At the PET-MAD-S 1.6+D3(BJ) (machine-learned potential) level, tetragonal Li3PS4 [I-42m] shows an average volume per atom of 19 Å3/atom.
At the MACE-MPA-0 (machine-learned potential) level, rhombohedral GaIn3SbAs3 [R3m] (+1% biaxial strain in the (0001) plane, other dimensions held) shows a strain energy E_s of 2.170 meV/atom and an average in-plane normal stress (+ tensile, − compressive) of 1.143 GPa.
At the DFT-PBEsol level, cubic Cr2CdTe4 [Fd-3m] shows a bulk modulus K of 57 GPa.
According to PET-OMat-S (machine-learned potential), rhombohedral FeRuBi2O6 [R3] (+2% biaxial strain in the (0001) plane) has a strain energy E_s of 6.851 meV/atom and an average in-plane normal stress (+ tensile, − compressive) of 4.141 GPa.